1. trigonal Pt₃S₂Se₂Te₂ [P3m1], neutral V_S (site 1 of 2), 36-atom supercell, referenced to the pure elements: MACE-MPA-0 (machine-learned potential) (remark: doubtful: it includes the strain energy of another functional's geometry) energy of formation 1.0 eV